Formula	Symmetry	Case	Functional	Remark	E$_{surf}$ [J/m²]
monoclinic Sn$_{3}$CuNi$_{3}$(010)	No. 8	6.1 Å thick	LDA	doubtful: it includes the strain energy of another functional's geometry	1.26
LaNiBi	F-43m	(110) surface, 7.0 Å film	r2SCAN+rVV10	-	1.16
Cd3HgSe4	Pmn21	(010) surface, 14.9 Å film	HSE06	-	0.22
tetragonal Bi$_{2}$CuY(100)	No. 129	9.0 Å thick	r2SCAN+SOC	doubtful: it includes the strain energy of another functional's geometry	0.62
monoclinic Pb$_{7}$Se$_{6}$Te(001)	No. 12	9.6 Å thick	HSE06	-	0.24
tetragonal Y$_{8}$Ca(110)	No. 139	7.5 Å thick	LDA	doubtful: it includes the strain energy of another functional's geometry	1.25
trigonal RhIr$_{2}$(0001)	No. 164	6.6 Å thick	PET-OMAD-S (machine-learned potential)	-	2.52
cubic AlCuRh$_{2}$(110)	No. 225	10.4 Å thick	HSE06	doubtful: it includes the strain energy of another functional's geometry	2.03
tetragonal Ni$_{2}$Zr$_{2}$GeSb(110)	No. 122	6.3 Å thick	HSE06	doubtful: it includes the strain energy of another functional's geometry	1.71
hexagonal TiAlSiN(11$\bar{2}$0)	No. 186	4.2 Å thick	r2SCAN	doubtful: the cells may differ in a second way, such as a distortion that only some of them made, so their differences needn't come from the stated change	0.88
monoclinic FeTlS$_{2}$(100)	No. 12	5.0 Å thick	HSE06	doubtful: it includes the strain energy of another functional's geometry	-0.54
Pb4SnSe2Te3	Cm	(010) surface, 6.7 Å film	PBEsol	-	0.46